Simulation summary

Ge-substituted rutile TiO2 (1 Ge_Ti per 16-f.u. cell), stress-free by DFT-LDA (remark: not checked against measurements) → formation energy ΔE_f with respect to 0.937 TiO2 + 0.063 GeO2, both in the rutile structure 11.3 meV per formula unit